Task: estimate the r2SCAN+rVV10//rev-vdW-DF2 result for the reaction CH3CHC* → CH2CHC* + H* on Ni(111) (remark: the same calculation in rev-vdW-DF2 missed its lab check).
Answer: activation energy from the adsorbed reactant 0.84 eV

Q: What does optB88-vdW//rev-vdW-DF2 give for decomposition of adsorbed CH$_{2}$CH(O)CHCH to adsorbed CH$_{2}$CHO and adsorbed C$_{2}$H$_{2}$ on the Mo(110) surface (remark: the same calculation in rev-vdW-DF2 missed its lab check; the barrier may be too low, as DFT didn't follow the whole path)?
A: The activation energy from the adsorbed reactant is 0.34 eV.

Q: What does RPBE//rev-vdW-DF2 give for CHCO* → CHC* + O* on Rh(111) with 6.0 × 10¹⁴ O atoms/cm² present beforehand (slab area 1.01 × 10⁻¹⁴ cm² per cell) (remark: the barrier may be too high, as the path starts above the reactants' lowest state; the layer rearranges into a higher form than its reference, and a lower one may exist)?
A: The activation energy from the adsorbed reactant is 2.76 eV, the E$_{TS}$ − E(separately adsorbed products) is 1.34 eV and the transition-state energy relative to that on the clean surface, both referenced to the gas phase is 1.31 eV.

Q: What does rev-vdW-DF2 give for the reaction Mo(N(CH3)2)* → Mo* + N(CH3)2* on Mo/N-terminated β-Mo2N(001) (remark: this method missed its lab check)?
A: The activation energy from the adsorbed reactant is 0.80 eV.

Task: estimate the optB88-vdW//rev-vdW-DF2 result for Rh(CH$_{3}$)F$_{5}$(ads) → RhF$_{5}$(ads) + CH$_{3}$(ads) on mixed-terminated (Al/Rh) RhAl(110) (remark: the same calculation in rev-vdW-DF2 missed its lab check; the barrier may be far too high, as the path may not begin at the reactant's lowest pose; only an estimate, as no saddle converged).
Answer: activation energy from the adsorbed reactant 0.54 eV

Q: What does r2SCAN+rVV10//rev-vdW-DF2 give for the elementary step Ti(NH$_{2}$)I* → Ti(NH)I* + H* at the N/Ti-terminated (100) surface of TiN (remark: the same calculation in rev-vdW-DF2 missed its lab check; the barrier may be too low, as DFT didn't follow the whole path)?
A: The activation energy from the adsorbed reactant is 0.83 eV.

Q: What does optB88-vdW//rev-vdW-DF2 give for the reaction CCHCH(C)O* → CCHO* + CHC* on Ir(211) (remark: the same calculation in rev-vdW-DF2 missed its lab check)?
A: The activation energy from the adsorbed reactant is 0.64 eV.

Task: estimate the RPBE//rev-vdW-DF2 result for the reaction Al(N(CH3)2)I* → AlI* + N(CH3)2* on Al-terminated θ-CuAl2(001).
Answer: activation energy from the adsorbed reactant 1.01 eV

Task: estimate the optB88-vdW//rev-vdW-DF2 result for cyclo[CCH$_{2}$CH$_{2}$CHCHCHCH$_{2}$CH]* → cyclo[CCCH$_{2}$CH$_{2}$CHCHCHCH$_{2}$]* + H* on Al/Ir-terminated IrAl(110) (remark: the same calculation in rev-vdW-DF2 missed its lab check).
Answer: activation energy from the adsorbed reactant 0.05 eV

Task: estimate the rev-vdW-DF2 result for the splitting of surface-bound NO into adsorbed nitrogen and oxygen atoms on Si-terminated tetragonal WSi$_{2}$(112) (remark: this method missed its lab check; the surface itself rearranges).
Answer: activation energy from the adsorbed reactant 0.19 eV

Q: What does r2SCAN+rVV10//rev-vdW-DF2 give for the dissociation of adsorbed SiH$_{3}$CH$_{3}$ to adsorbed CH$_{3}$ and SiH$_{3}$ on Sc/Si-terminated ScSi(010) (c < a < b setting) (remark: the same calculation in rev-vdW-DF2 missed its lab check)?
A: The activation energy from the adsorbed reactant is 0.64 eV and the E$_{a}$,app (from the gas-phase reactant) is -0.54 eV.

Q: What does r2SCAN+rVV10//rev-vdW-DF2 give for the reaction Mo((CH3)3CN)* → Mo(CH3C(CH2)(CH3)N)* + H* on Mo/Si-terminated tetragonal MoSi2(110) (remark: the same calculation in rev-vdW-DF2 missed its lab check; the barrier may be too low, as DFT didn't follow the whole path)?
A: The activation energy from the adsorbed reactant is 1.42 eV.

Task: estimate the optB88-vdW//rev-vdW-DF2 result for the reaction Ru(Me-amd)* → Ru* + Me-amd* on Al-terminated RuAl(100) (Me-amd: N,N'-dimethylacetamidinate) (remark: the same calculation in rev-vdW-DF2 missed its lab check).
Answer: activation energy from the adsorbed reactant 0.48 eV

Task: estimate the rev-vdW-DF2 result for bond scission in Ta(HCl)NCl* to give TaNCl* and HCl* on the N-terminated ε-TaN(10$\bar{1}$1) slab (remark: this method missed its lab check; a reactant or product has no intact minimum).
Answer: activation energy from the adsorbed reactant 0.36 eV

Q: What does r2SCAN+rVV10//rev-vdW-DF2 give for the elementary step CH$_{3}$CHCH$_{2}$N(CH$_{3}$)CH$_{3}$* → CH$_{3}$N(CH$_{3}$)CH$_{2}$CHCH$_{2}$* + H* at the Ni/Si-terminated (111) surface of NiSi (remark: the same calculation in rev-vdW-DF2 missed its lab check)?
A: The activation energy from the adsorbed reactant is 1.73 eV.

Task: estimate the rev-vdW-DF2 result for the loss of one H atom from adsorbed CH$_{3}$C(C)CCH$_{3}$ to the Ru(0001) surface, leaving CH$_{3}$C(C)CCH$_{2}$* and H* (remark: this method missed its lab check).
Answer: activation energy from the adsorbed reactant 0.33 eV